DFT results

compound; system; functional; remark; quadrupole coupling C_Q of ¹⁷O [MHz]
amorphous In-Ga-Zn-O (In:Ga:Zn = 2:3:1); "O atom (bonded to 2 Ga and 1 Zn; 3.51 Å from the defect) at an O vacancy (charge +2; the missing O was bonded to 2 Ga and 1 Zn; nearest metals Ga at 2.0 Å, Zn at 2.1 Å, Zn at 2.7 Å, Ga at 3.2 Å and Ga at 3.2 Å)"; LAK on r2SCAN geometries; "such values missed their lab check; a learned potential made the glass; includes a lasting rearrangement of the glass"; 4.65